Within DFT-PBEsol, PtCoTi2Zr2 (C2/m) is found to have an E_form of -0.57 eV per atom. SnSiC2 (P-4m2) was studied in MACE-MPA-0 (machine-learned potential), where its average volume per atom equals 13.3 Å³/atom. palladium ditelluride (Pa-3) (P = 4 GPa) was studied in DFT-PBE, where its minimum optical phonon frequency ω_min at the Γ point (imaginary modes negative) equals 51.73 cm-1. Within SevenNet-0+D3(BJ) (machine-learned potential), HgCdSTe (P3m1) (ε_[0001] = +1%, uniaxial) is found to have a minimum optical phonon frequency ω_min at the Γ point (imaginary modes negative) of 22.38 cm-1. PdCdLi2 (Fm-3m) was studied in DFT-r2SCAN (remark: doubtful), where its mean Fermi velocity ⟨vF⟩ equals 9.176 10⁵ m/s. spinel cadmium chromite (Fd-3m) (without spin polarization) was studied in DFT (LDA) (remark: doubtful: it includes the strain energy of another functional's geometry), where its ΔE vs. ferromagnetic start equals 960.7 meV per Cr atom. MoW2NbTe8 (P-6m2) was studied in rVV10, where its E_form equals -0.12 eV per atom. A 2D sheet of tin monosulfide was studied in DFT-PBE, where its minimum optical phonon frequency ω_min at the Γ point (imaginary modes negative) equals 43.52 cm-1. sodium hexafluoroindate (Fm-3m) (P = 5 GPa) was studied in DFT-PBEsol, where its average volume per atom equals 13.8 Å³/atom. Within DFT-PBE, a sheet of Cd2AsBr (remark: doubtful: the k-mesh, or the interpolation on it, may be too coarse; without LO-TO splitting) is found to have a highest-frequency Γ mode without LO–TO splitting of 196 cm-1. Within DFT-PBEsol, fluorite-type LuH2 (Fm-3m) (-0.5% biaxial strain in the (111) plane) is found to have a minimum optical phonon frequency ω_min at the Γ point (imaginary modes negative) of 1002 cm-1. GeSi3C4 (Pmm2) (at 1 GPa) was studied in DFT (LDA), where its DOS within ~0.2 eV of EF equals 0.182 states/eV per atom.